Calculated properties

formula	space group	case	method	static permittivity
3R-WS2	R3m	+1.6% uniaxial strain along [11-20], other dimensions held	PBE+D3(BJ)	11.9
GaAl3O6	R-3	-	r2SCAN	9.8